Simulation summary

Li on Ga's site in zinc-blende GaP (F-43m) (charge -1, spin 1/2, about C3v symmetry, nucleus: P with 3 Ga at 2.31 to 2.33 Å and 1 Li at 2.33 Å, 3.94 Å from the atom with the most spin, mean of 3 alike) was studied in DD-PBE0 on HSE06 geometries (remark: the isotropic part lacks core polarization), where its isotropic ³¹P hyperfine coupling constant equals 18.3 MHz and its dipolar ³¹P hyperfine coupling T (A∥ = A_iso + 2T) equals 13.6 MHz.
Mn on the In site in InP (indium(III) phosphide) (charge -1, spin 5/2, about Td symmetry, nucleus: P with 4 In at 2.56 Å, 10.55 Å from the atom with the most spin, mean of 12 alike) was studied in DD-PBE0 on HSE06 geometries (remark: the isotropic part lacks core polarization), where its isotropic ³¹P hyperfine coupling constant equals 0.86 MHz and its dipolar ³¹P hyperfine coupling T (A∥ = A_iso + 2T) equals 0.08 MHz.
Within r2SCAN on HSE06 geometries, P on Si's site next to Y on Hf's site in HfSiO4 (I41/amd) (charge -1, spin 1/2, about C1 symmetry, nucleus: P with 4 O at 1.58 to 1.68 Å, part of the defect and with the most spin) (remark: this charge is never the stable one; the isotropic part lacks core polarization) is found to have an isotropic ³¹P hyperfine coupling constant of 2841 MHz and a dipolar ³¹P hyperfine coupling T (A∥ = A_iso + 2T) of 132 MHz.
Within DD-PBE0 on HSE06 geometries, P on the N site neighboring Fe on the Ga site in GaN (gallium(III) nitride) (charge +1, spin 2, about C3v symmetry, nucleus: P with 1 Fe at 2.22 Å and 3 Ga at 2.26 Å, part of the defect, 2.22 Å from the atom with the most spin) (remark: may be spin-contaminated; the isotropic part lacks core polarization) is found to have an isotropic ³¹P hyperfine coupling constant of 0.95 MHz and a dipolar ³¹P hyperfine coupling T (A∥ = A_iso + 2T) of -22.6 MHz.